Calculated properties

Formula & System & Method & Remark & ¹⁷O quadrupolar coupling constant C_Q [MHz] & EFG asymmetry parameter η \\
\hline
a-InGaZnO$_{4}$ & O atom (bonded to 1 In, 1 Ga and 1 Zn; to 1 In, 1 Ga and 2 Zn without the defect; 1.64 Å from the defect) at interstitial H (charge +1; as a hydroxyl; nearest metals Zn at 2.3 Å, Zn at 2.4 Å, Zn at 2.5 Å, In at 2.5 Å and In at 2.7 Å) & r2SCAN & such values missed their lab check; a learned potential made the glass & 2.37 & 0.78 \\